First-principles data

formula, space group, functional, result
NiPd3Co4, Immm, PBEsol, calculated bandgap energy 0.00 eV
Cd4Ba2Si3GeO14, Pm, r2SCAN, cell volume per atom 16.1 Å³ per atom